Computed values

With r²SCAN, we obtain for an In atom (bonded to 5 O; 3.02 Å from the defect) at an O vacancy holding one H (charge +1; as H on metal; the missing O was bonded to 1 In and 3 Zn; nearest metals Zn at 1.9 Å, Zn at 2.0 Å, Zn at 2.1 Å, Zn at 2.7 Å and In at 3.0 Å) in amorphous In-Zn oxide (In:Zn = 1:1) (remark: not checked against measurements; a learned potential made the glass; includes a lasting rearrangement of the glass; without the cell's charged background, about 0.2 eV higher per unit of positive charge; with the core hole its sign may differ) an initial-state In 1s core-level binding energy shift relative to the In average in the defect-free film of 0.13 eV and an initial-state In 1s core-level binding energy shift relative to the same atom in the defect-free structure of 0.06 eV.
Calculations on Tc on the Ga site in InGaZnO4 (P2/m) (Ga and Zn ordered in rows, charge +2, spin 1, about Cs symmetry, nucleus: In with 6 O at 2.15 to 2.31 Å, 3.67 Å from the atom with the most spin) with HSE (remark: the isotropic part lacks core polarization) yield an indium-115 isotropic HFC constant of 11.7 MHz and an anisotropic ¹¹⁵In hyperfine interaction constant b (A∥ = a + 2b) of 1.86 MHz.